Simulation summary

formula & space group & case & functional & remark & result \\
\hline
amorphous In-Ga-Zn oxide (In:Ga:Zn = 3:2:1) & - & Zn atom (bonded to 4 O; 3.53 Å from the defect) at an O vacancy (charge 0; the missing O was bonded to 3 In; nearest metals In at 1.7 Å, In at 2.0 Å, In at 2.3 Å, Ga at 3.0 Å and Ga at 3.5 Å) & HSE06 on r²SCAN geometries & such values missed their lab check; a learned potential made the glass; the sign means little, as η is near 1 & quadrupole coupling C_Q of ⁶⁷Zn -7.5 MHz \\
heavily doped GaAs (F-43m) with 3.12% substitution of As by P ([P] = 6.9×10²⁰ cm⁻³) & - & periodically repeated neutral dopants, lattice constants fixed at the undoped r2SCAN values, no SOC & TASK on r²SCAN geometries & not checked against measurements & dopant scattering potential for electrons (rms matrix element times cell volume, between states 0.96 Å⁻¹ apart and 0.42 eV from the band edge) 10 eV Å³ \\
clean β-Ga2O3(010) & - & ordered monolayer of the sulfonic acid C6H6O3S (R-SO3H → RSO3* + H*, R = phenyl, H* on a surface anion), areal density 4.37 nm⁻², 3-molecule supercell & rev-vdW-DF2 & this kind of calculation missed its lab check & monolayer thickness (from the uncoated surface's top atom to the molecules', not counting H) 6.1 Å \\
OH/H-terminated Si(100)-(2×1) (one of each per dimer, all OH on the same side of the dimer row) & - & reaction O-H* + O-Ti(NMe2)3* → (O)2Ti(NMe2)2* + HNMe2 (later ligand exchange; following O-H* + Ti(NMe2)4 → O-Ti(NMe2)3* + HNMe2; the grafted Ti is bonded to one O of the surface), simulation box cross-sectional area: 1.18 nm2 & r²SCAN+rVV10 & its k-points omit Γ, so the gap may be too wide & highest occupied level of the slab (before the step, relative to vacuum) -4.36 eV; lowest unoccupied level of the slab (before the step, relative to vacuum) -2.82 eV \\
a shorted capacitor of polar (Pca21) Hf0.5Zr0.5O2 (111) between Pt(111) electrodes & - & 6 cation planes thick, ordered alloy, fcc Pt strained to fit the film, abrupt single-domain model, polarization counted from cubic fluorite, with Al in place of all the outermost cations and 1/2 O removed for each outermost cation at its top interface & LDA on r²SCAN+rVV10 geometries & not checked against measurements; an electrode reconstructed; such voltages were far off in lab checks, mostly with the wrong sign & built-in voltage (top electron barrier minus bottom, at zero displacement field) 0.22 V \\
inward diffusion of B at the Si/Ti-terminated C54-TiSi2(131) surface & - & axes a < b < c, 1.4 B atoms/nm², from its most stable site up to 2.15 Å deep to that 2.15 to 4.3 Å deep & RPBE on rescaled rev-vdW-DF2 geometries & not checked against measurements; the saddle leads to a state with a displaced host atom & overall barrier (without zero-point energy) 1.17 eV \\
amorphous In-Ga oxide (In:Ga = 2:1) & - & O atom (neighbours In at 2.14 Å (which has 6 O), In at 2.16 Å (5 O), In at 2.17 Å (6 O), In at 2.27 Å (5 O); 2.53 Å from the defect) at an O vacancy holding two H (charge 0; as two H on metals; the missing O was bonded to 1 In and 2 Ga; nearest metals Ga at 2.0 Å, Ga at 2.1 Å, In at 2.4 Å, In at 2.9 Å and Ga at 3.6 Å) & DFT (r2SCAN) & such values missed their lab check; a learned potential made the glass & quadrupole coupling C_Q of ¹⁷O 2.51 MHz; field-gradient asymmetry η 0.46 \\
non-crystalline SiO2 with 4.1 F atoms per square nanometre & - & etch step (*O)2SiF2 + Cl(g) → (*O)SiClF2 + *O• (Cl• breaking the Si-O back bond, from the Si side), site with one Si atom initially bonded to two F (1.56, 1.58 Å) and two O (1.60, 1.61 Å), 1.45 nm² surface cell & HSE06-D3(BJ)//r²SCAN+rVV10 & this method missed its lab check on barriers; a lower path may exist; one patch of a glass that a learned potential made; one site of one small amorphous model; semilocal DFT tends to lower or remove radicals' barriers; the surface is metastable, as it has a lower form & activation barrier (from the adsorbed state) 1.82 eV; reverse barrier 0.45 eV; overall barrier (largest rise from any state to a later one) 1.82 eV \\
one Se atom on free-standing graphene with a trivacancy & - & - & transition-state theory on HSE06-D3(BJ) on r²SCAN+rVV10 geometries & not checked against measurements; bonds of the sheet break open; only between two bound sites, not for getting free; assumes that the spin changes freely; rough, by a factor of ten or more; no tunnelling & log10 of the rate of crossing the barrier through the sheet in s⁻¹ (from where it lands, 25 °C) -4.4; log10 of the rate of crossing the barrier through the sheet in s⁻¹ (from where it lands, 400 °C) 5.1 \\
short-circuited RuAl(110)/Hf0.5Zr0.5O2(001)/RuAl(110) capacitor with a ferroelectric Pca2_1 film & - & 8 cation planes thick, ordered alloy, CsCl-type RuAl strained to fit the film, abrupt single-domain model, polarization counted from cubic fluorite, with 1/2 O added and 1/2 H added for each outermost cation at its top interface, polarized toward the top interface & PBEsol on r²SCAN+rVV10 geometries & not checked against measurements & out-of-plane electric field in the film (negative if it opposes the polarization) 1.4 MV/cm \\
clean MgO(100) surface & - & ordered monolayer of the phosphonic acid C12H27O3P (R-PO(OH)2 → RPO3H* + H*, R = dodecyl, H* on a surface anion), areal density 4.55 nm⁻², 2-molecule supercell & optB88-vdW on rev-vdW-DF2 geometries & this kind of calculation missed its lab check; such changes were mostly too negative; protons moved, so the layer isn't quite the equation's product; the molecules pull a cation off the surface, and may etch it & change in work function on coating (the step in the vacuum level, with no band bending) 0.07 eV \\
In-Ga-Zn oxide (amorphous, 10:1:1 metal atomic ratio) & - & O atom (bonded to 3 In; 3.95 Å from the defect) at interstitial H (charge -1; as a hydroxyl; nearest metals Ga at 2.7 Å, Zn at 2.7 Å, In at 2.8 Å, In at 3.0 Å and In at 3.2 Å) & DFT (r2SCAN) & not checked against measurements; a learned potential made the glass; it may ionize in a larger cell; metals trap two of the electrons, and in HSE06 such forms are almost never as stable as charge +1; includes a lasting rearrangement of the glass; without the cell's charged background, about 0.2 eV higher per unit of positive charge; with the core hole its sign may differ & initial-state O 1s binding-energy shift (relative to its element's mean in the defect-free film) -0.66 eV; initial-state O 1s binding-energy shift (relative to the same atom without the defect) 0.00 eV \\
amorphous HfO2 with 6.7 OH groups/nm² & - & surface Hf atom (bonded to 6 O, and to Cl of the adsorbate; 3.1 Å below the adsorbate-free surface's top heavy atom) beside intact adsorbed InCl3, coverage 0.84 × 10¹⁴ cm⁻² & HSE06 ΔSCF on r²SCAN+rVV10 geometries & its lab check passed, but had no case like this; one small patch, and a learned potential made the glass; its calibration, in a metal, may not carry over; less sure for a transition metal in a compound & core-level Hf 4f7/2 binding energy (from the vacuum level of the adsorbate-free surface, calibrated to one measured line) 21.18 eV \\
monolayer PbSe in the SnS structure & - & zero polar displacement, clamped to the polar-phase cell & DFT (r2SCAN) & not checked against measurements; it has no polar well & energy relative to the polar form 0.00 meV per 4-atom cell \\
amorphous indium zinc oxide with an atomic In:Zn ratio of 2:1 & - & O atom (neighbours In at 2.11 Å (which has 6 O), In at 2.11 Å (5 O), In at 2.20 Å (6 O)), defect-free quenched configuration #4, spectral broadening 1 eV, measured ZnO peak used as the energy calibration standard & r²SCAN with half a core hole & not checked against measurements; a learned potential made the glass & peak cross-section of the O K-edge absorption (1st of 2 peaks) 1.44 Mb; peak cross-section of the O K-edge absorption (2nd of 2 peaks) 0.77 Mb \\
bulk wurtzite (P63mc) GaN & - & - & r²SCAN+rVV10 & not checked against measurements & volume per cation 22.79 Å³ \\
Si_Se in free-standing monolayer 1T-ZrSe2 & - & - & rev-vdW-DF2 & depends on the cell's size; a carrier spreads over the cell; one charge is never the lowest in HSE06 (negative U); such values missed their lab check & transition level above valence band (0/-1) 0.83 eV; transition level below conduction band (0/-1) -0.37 eV; transition level relative to the vacuum level (0/-1) -4.93 eV \\
rutile SnO2 & P42/mnm & Zn on Sn's site next to a vacancy of O, in its lowest form at each charge & hybrid DFT (HSE06) & not checked against measurements & change in formation energy at a hydrostatic volume change of -1.5% (charge +2, Fermi level at the valence band top) 39 meV; change in formation energy at a hydrostatic volume change of +1.5% (charge +2, Fermi level at the valence band top) -62 meV; change in formation energy at -2% biaxial strain in the (001) plane (charge +2, Fermi level at the valence band top) -141 meV; change in formation energy at +2% biaxial strain in the (001) plane (charge +2, Fermi level at the valence band top) -15 meV; change in formation energy at -1% strain under uniaxial stress along [100] in the most favourable orientation (charge +2, Fermi level at the valence band top) -47 meV; change in formation energy at +1% strain under uniaxial stress along [100] in the most favourable orientation (charge +2, Fermi level at the valence band top) -35 meV \\
(111) face of bare platinum & - & ordered monolayer of the amine C8H19N (R-NH2 → RNH2*, R = octyl), areal density 4.28 nm⁻², 2-molecule supercell & rev-vdW-DF2 & this kind of calculation missed its lab check; such tilts were far too large & mean tilt of the tails from the surface normal 41.5 degrees \\
Ge(100)-(2×1) with one SH and one H on each dimer, all SH on the same side of the dimer row & - & etch step (*Ge)2(*GeH)Ge(SH) + H2O(g) → (*Ge)2(*GeH)Ge(OH) + H2S(g) (H2O replacing SH), site Ge coordinated initially by S (2.26 Å) plus Ge (2.45, 2.46, 2.50 Å), 1.28 nm² surface cell & transition-state theory on ωB97M-V//r²SCAN+rVV10 & r2SCAN+rVV10 missed its lab check on barriers & log10 of the rate of crossing the barrier in s⁻¹ (from the gas at 1 Torr, per free site, 25 °C) -13.8; log10 of the rate of crossing the barrier in s⁻¹ (from the gas at 1 Torr, per free site, 250 °C) -7.1; log10 of the rate of crossing the barrier in s⁻¹ (from the gas at 1 Torr, per free site, 600 °C) -3.4; log10 of the rate constant of crossing the barrier in s⁻¹ (from the adsorbed state, 25 °C) -9.8; log10 of the rate constant of crossing the barrier in s⁻¹ (from the adsorbed state, 250 °C) -0.6; log10 of the rate constant of crossing the barrier in s⁻¹ (from the adsorbed state, 600 °C) 4.2 \\
zinc on the aluminum site near the interface of a-Al2O3 on a-In3GaZn2O8 & - & at a depth of 0.3 Å in amorphous Al2O3 from interface 1, 4-fold coordinated by O & hybrid DFT (HSE06) & one site in one model; this method missed its lab check; includes rebonding & vertical level above valence band of amorphous In3GaZn2O8 (charge 0 to -1) 2.67 eV; relaxation energy after the vertical transition (charge 0 to -1) 1.67 eV; mass-weighted displacement ΔQ between the charge states (0/-1) 6.8 amu^½ Å \\
HfZrO4 & Pc & Sc–N defect pair (Sc(Hf)–N(O)), polar orthorhombic phase, Hf and Zr in alternate (001) planes, charge +2, on the O site with 2 Hf at 2.04 to 2.13 Å and 1 Zr at 2.17 Å, atom: Sc with 6 O at 2.01 to 2.25 Å and 1 N at 2.09 Å, part of the defect & DFT (r2SCAN) & - & Bader charge of Sc (ground state) 2.02 e \\
AlAs & F-43m & (110)[001] shear loading, all other σ_ij = 0 & HSE06 on r²SCAN geometries & on a coarse k-mesh that may miss the band edges & band gap (at r2SCAN's highest stress) 0.00 eV \\
tungstenite (WS2) & P63/mmc & Si replacing W (Si(W)) & hybrid DFT (HSE06) & - & transition level above valence band (0/-1) 0.31 eV \\
InAlP2 & P-4m2 & Cu replacing Al (Cu(Al)) & r²SCAN with HSE06 band edges & such peaks were too low in GaN; this method missed its lab check on levels & emission peak if radiative (hole capture at charge -2) 0.99 eV \\
perovskite BaTiO3 with 6 Pb for Ba in 8 formula units & - & one quasi-random cell, stress-free, space group P4mm & DFT (LDA) & not checked against measurements & computed band gap 1.49 eV \\
reaction Rh(C2H4)2(Cp)* → Rh(cyclo[CCHCHCHCH])(C2H4)2* + H* on Rh(111) precovered with 7.6 CO per nm² & - & slab area 1.57 × 10⁻¹⁴ cm² per cell & rev-vdW-DF2 & this method missed its lab check on clean surfaces' barriers & activation barrier from the adsorbed reactant 0.91 eV; energy of the transition state less that on the clean surface, both relative to the gas -0.44 eV \\
In-Ga-Zn oxide (amorphous, 1:4:1 metal atomic ratio) & - & O atom (neighbours Ga at 1.87 Å (which has 4 O), Zn at 1.93 Å (4 O), In at 2.23 Å (6 O); 1.43 Å from the defect) at an O vacancy (charge +2; the missing O was bonded to 2 Ga and 1 Zn; nearest metals Zn at 2.0 Å, Ga at 2.3 Å, Ga at 2.6 Å, In at 3.0 Å and Ga at 3.7 Å) & DFT (r2SCAN) & not checked against measurements; a learned potential made the glass; includes a lasting rearrangement of the glass; without the cell's charged background, about 0.2 eV higher per unit of positive charge; with the core hole its sign may differ & initial-state O 1s binding-energy shift (relative to its element's mean in the defect-free film) 0.03 eV; initial-state O 1s binding-energy shift (relative to the same atom without the defect) 0.48 eV \\
HF-induced splitting of GeH2(SiH3)-SiH3 (SiGe model cluster) at its Ge–Si bond with H3O⁺ as co-reactant under aqueous conditions & - & 3 additional explicit waters, 1 M preassociated etchant, dissociative mechanism & ωB97M-V/SMD//B3LYP-D4 & this method missed its lab check; ωB97M-V's barriers for Ge and SiGe are far above those from measured etch rates & Gibbs energy barrier at 25 °C (largest rise from the reactants or any minimum reached first) 187.1 kJ/mol; log10 of the Eyring rate per bond in s⁻¹ (25 °C, 1 mol/L of preassociated etchant) -20.0 \\
interstitial H in non-crystalline In-Hf oxide of metal ratio In:Hf = 5:1 & - & model 2 (155 atoms/cell), Fermi level at E_C, reservoir ½H2 & HISS & a learned potential made the glass; not checked against measurements & formation energy at the most stable site (charge +1) -0.69 eV; formation energy at the most stable site (charge -1, counting only the hydride at -1) 0.55 eV; formation energy at the most stable site (charge -1, as a hydroxyl beside two trapped electrons) 0.38 eV \\
amorphous MgSiO3 & - & reaction Si-O + HBr → Si-Br + H-O of one molecule with one Si-O bond, at one 1.66 Å bond picked for a low transition state and for a low product, with the attacked Si bonded to 4 O, and the leaving O to 1 Si and 2 Mg at angles of 93° and 115° to the bond & rev-vdW-DF2 on r²SCAN+rVV10 geometries & the same calculation in r2SCAN+rVV10 missed its lab check on reaction energies; a learned potential made the glass; other bonds change too; the search is unsure in glasses with a metal; the molecule splits at another bond first; the attacked bond doesn't fully break; counted from a lower form of the glass & reaction energy (from the free gas and the empty glass, negative if favourable) 0.65 eV \\
AlN & - & Pd replacing Al (Pd(Al)), net magnetization 1 μB (q = -2), 0 μB (q = -3) & HISS & such values missed their lab check & vertical emission energy if radiative (electron capture at charge -2) 0.59 eV; vertical photoionization energy (electron release from charge -3) 2.40 eV; vertical emission energy if radiative (hole capture at charge -3) 4.22 eV; vertical photoionization energy (hole release from charge -2) 6.02 eV \\